Formula & Symmetry & Theory & Result \\
\hline
C$_{5}$H$_{14}$AsF$_{3}$O$_{2}$P$_{2}$ & P$\bar{1}$, triclinic & r2SCAN+rVV10 & elastic stiffness constant C$_{24}$ 2.7 GPa; elastic stiffness constant C$_{25}$ 0.2 GPa; elastic stiffness constant C$_{26}$ 1.4 GPa; elastic stiffness constant C$_{34}$ 0.9 GPa; elastic stiffness constant C$_{35}$ -1.4 GPa; elastic stiffness constant C$_{36}$ 1.0 GPa \\
CoRuO$_{4}$ & P2$_{1}$/c, monoclinic & r2SCAN+U & elastic stiffness constant C$_{44}$ 147 GPa; elastic stiffness constant C$_{55}$ 94.9 GPa; elastic stiffness constant C$_{66}$ 157 GPa; elastic stiffness constant C$_{15}$ 40.2 GPa; elastic stiffness constant C$_{25}$ -22.2 GPa; elastic stiffness constant C$_{35}$ 4.4 GPa \\
LaTiOSe$_{2}$ & C2/m, monoclinic & r2SCAN meta-GGA & elastic stiffness constant C$_{11}$ 165 GPa; elastic stiffness constant C$_{12}$ 66.3 GPa; elastic stiffness constant C$_{13}$ 51.4 GPa; elastic stiffness constant C$_{22}$ 155 GPa; elastic stiffness constant C$_{23}$ 72.1 GPa; elastic stiffness constant C$_{33}$ 145 GPa \\
ZrMn$_{4}$Ge$_{6}$ & Fmm2, orthorhombic & r2SCAN meta-GGA & elastic stiffness constant C$_{44}$ 41.4 GPa; elastic stiffness constant C$_{55}$ 53.3 GPa; elastic stiffness constant C$_{66}$ 68.2 GPa \\
Ba$_{3}$YSb$_{3}$ & C2/c, monoclinic & r2SCAN+rVV10 & elastic stiffness constant C$_{44}$ 24.2 GPa; elastic stiffness constant C$_{55}$ 18.5 GPa; elastic stiffness constant C$_{66}$ 16.7 GPa; elastic stiffness constant C$_{15}$ -6.3 GPa; elastic stiffness constant C$_{25}$ 1.5 GPa; elastic stiffness constant C$_{35}$ -1.6 GPa \\
BiSb7 & Pm & r2SCAN+rVV10 & elastic stiffness constant C$_{44}$ 51.2 GPa; elastic stiffness constant C$_{55}$ 17.7 GPa; elastic stiffness constant C$_{66}$ 14.8 GPa; elastic stiffness constant C$_{15}$ 17.3 GPa; elastic stiffness constant C$_{25}$ 7.0 GPa; elastic stiffness constant C$_{35}$ 5.2 GPa \\
Pb2HgCrO6 & P-1 & r2SCAN+rVV10 & elastic stiffness constant C$_{45}$ 2.0 GPa; elastic stiffness constant C$_{46}$ 1.4 GPa; elastic stiffness constant C$_{56}$ -0.3 GPa \\
Zr2TaSe6 & C2/m & r2SCAN+rVV10 & elastic stiffness constant C$_{44}$ 29.0 GPa; elastic stiffness constant C$_{55}$ 34.0 GPa; elastic stiffness constant C$_{66}$ 22.9 GPa; elastic stiffness constant C$_{15}$ 14.9 GPa; elastic stiffness constant C$_{25}$ 8.0 GPa; elastic stiffness constant C$_{35}$ 26.1 GPa \\
UNi2Sn & Fm-3m & r2SCAN meta-GGA & elastic stiffness constant C$_{11}$ 203 GPa; elastic stiffness constant C$_{12}$ 98.8 GPa; elastic stiffness constant C$_{44}$ 29.0 GPa \\
Nb$_{6}$CP$_{2}$ & C2/m, monoclinic & r2SCAN meta-GGA & elastic stiffness constant C$_{46}$ -0.8 GPa \\
GeS2 & Ibam & r2SCAN+rVV10 & elastic stiffness constant C$_{44}$ 4.8 GPa; elastic stiffness constant C$_{55}$ 0.2 GPa; elastic stiffness constant C$_{66}$ 11.1 GPa \\
Bi$_{3}$In$_{5}$S$_{12}$ & C2/m, monoclinic & r2SCAN meta-GGA & elastic stiffness constant C$_{44}$ 26.7 GPa; elastic stiffness constant C$_{55}$ 24.7 GPa; elastic stiffness constant C$_{66}$ 15.8 GPa; elastic stiffness constant C$_{15}$ -10.2 GPa; elastic stiffness constant C$_{25}$ -2.1 GPa; elastic stiffness constant C$_{35}$ 2.2 GPa \\